DFT results

| crystal | system | functional | remark | onset of the O K-edge absorption (where the cross-section reaches 0.25 Mb) [eV] | centroid of the O K-edge absorption (over 528 to 548 eV) [eV] | peak energy of the O K-edge absorption (the only peak) [eV] |
|---|---|---|---|---|---|---|
| low-density amorphous InGaZnO4 (5.24 g/cm³) | mean spectrum of 8 random O atoms, quenched sample no. 3, free of defects, convolved with a 1 eV broadening function, energies calibrated on the observed peak of ZnO | r2SCAN with half a core hole | such values missed their lab check; a learned potential made the glass | 531.98 | 538.82 | 537.9 |